DFT results

## Ga2Al2BN5 (R3m)
DFT (LDA) results
average electron effective mass: 0.42 m0